DFT results

r²SCAN ΔSCF on r²SCAN+rVV10 geometries predicts that a surface O atom (bonded to H and Al, and to Ge of the adsorbate; 0.1 Å below the adsorbate-free surface's top heavy atom) beside intact adsorbed GeCl4 on a-Al2O3 functionalized with OH at 7.2 groups/nm² (coverage 0.90 per nm²) (remark: its lab check passed, but had no case like this; one small patch, and a learned potential made the glass; the surface is metastable, as it has a lower form; a bond of the surface opens) has a BE(O 1s) relative to E_vac of the surface prior to adsorption (single-line experimental calibration) of 537.67 eV, a ΔBE(O 1s) vs. the substrate peak of 1.64 eV, an O 1s initial-state shift vs. the substrate line of 1.34 eV and a final-state contribution to the O 1s core-level shift relative to the substrate peak of 0.30 eV.
r²SCAN ΔSCF on r²SCAN+rVV10 geometries predicts that an O atom (in C2H6AlO3; bonded to 2 O) of the adsorbed product of the step O-AlMe2* + O3 → O-AlMe(CH2-OOOH)* (earlier: AlMe3 monomer binds at O-H and loses Me as CH4) on α-cristobalite SiO2(101) with 4.9 single silanols per nm² (coverage 0.61 per nm²) (remark: its lab check passed, but had no case like this; the product may have lower forms; less sure, as electrons probably drifted into a level that the hole pulls down) has a BE(O 1s) relative to E_vac of the surface prior to adsorption (single-line experimental calibration) of 540.41 eV, a ΔBE(O 1s) vs. the substrate peak of 2.44 eV and a final-state contribution to the O 1s core-level shift relative to the substrate peak of -0.24 eV.
r²SCAN ΔSCF on r²SCAN+rVV10 geometries predicts that a surface O atom (bonded to 3 Hf; 1.7 Å below the surface's top heavy atom; one of 4 alike) of hydroxyl-covered monoclinic HfO2(001) with a bridging OH density of 7.6 × 10¹⁴ cm⁻² (remark: its lab check passed, but had no case like this) has an O 1s core ionization energy (vacuum-level reference, calibrated using one measured peak) of 535.20 eV, a ΔBE(O 1s) vs. the substrate peak of -0.10 eV, an O 1s initial-state shift vs. the substrate line of -0.23 eV and a final-state contribution to the O 1s core-level shift relative to the substrate peak of 0.13 eV.